First-principles data

FrScO2 (P4/nmm) by r²SCAN+rVV10 -> cell volume per atom 20.0 Å³ per atom
Sr₂NCl (#166) by HSE06 -> calculated smallest direct gap 2.92 eV, calculated band gap with SOC 2.90 eV
YZnPO (#166) by HSE06 -> calculated band-gap energy 2.05 eV
Mn15Ni47BeB (Imm2) by PBEsol -> ΔEf -0.06 eV per atom
Ni₆Pd₂Hg₂Zn₅Al₂ (#65) by r2SCAN -> ΔEf -0.36 eV per atom
Mg8Zn8Sn7Ge9AsN31 (P1) by HSEsol -> calculated band-gap energy 2.14 eV
CaNiAs₂(001) (#63), spin polarization neglected by r2SCAN -> surface energy 0.59 J/m^2
B₂SO₆ (#72) by r²SCAN+rVV10 -> ΔEf -1.97 eV per atom